PBEsol on rescaled r2SCAN geometries predicts that diffusion of interstitial F in tantalum mononitride [P-6m2] (remark: not checked against measurements; a lower path may have been missed) has a migration energy Em along [001] excluding zero-point energy of 3.24 eV and an activation energy for migration parallel to [001] including r2SCAN zero-point energy of 3.20 eV.
PBEsol on rescaled r2SCAN geometries gives diffusion of interstitial F in dipalladium silicide [P-62m] (remark: not checked against measurements) a migration energy Em along [001] excluding zero-point energy of 1.29 eV and an activation energy for migration parallel to [001] including r2SCAN zero-point energy of 1.29 eV.